DFT results

compound  space group  case  method  result
BaSbO3  C2/m  +1.5% uniaxial strain along [001]  r²SCAN  strain-induced change in total energy 1.667 meV/atom; uniaxial normal stress (compression negative) 2.482 GPa
monoclinic SnSr2O4  P21/c, monoclinic  +1.6% strain applied along the [010] axis  GGA-PBEsol  strain-induced change in total energy 1.426 meV/atom; uniaxial normal stress (compression negative) 1.884 GPa
RhCu7  Fm-3m  +1% biaxial strain in the (001) plane  GFN1-xTB (tight binding)  strain-induced change in total energy 0.626 meV/atom; average in-plane stress (tensile positive) 0.643 GPa
monoclinic Cd2ZnCo2La4  Pm, monoclinic  ε_biax = -3% in the (001) plane  MACE-MPA-0 (machine-learned potential)  strain-induced change in total energy 10.17 meV/atom; average in-plane stress (tensile positive) -1.993 GPa
elpasolite ScNaCs2Cl6  -  ε_biax = +1% in the (001) plane  PET-MAD-S 1.6 (machine-learned potential)  strain-induced change in total energy 0.882 meV/atom; average in-plane stress (tensile positive) 0.468 GPa
Rh  -  -1.2% strain applied along the [111] axis  MEAM (force field)  strain-induced change in total energy 2.951 meV/atom; uniaxial normal stress (compression negative) -5.768 GPa
orthorhombic AlGa6N3As4  Imm2, orthorhombic  under +1.12% shear between [010] and [001]  N12  strain-induced change in total energy 0.426 meV/atom; shear stress 0.740 GPa
Cd2Ga2O5  R3m  +5.4% shear strain between [0001] and [11-20]  GGA-PBEsol  strain-induced change in total energy 2.500 meV/atom; shear stress 1.180 GPa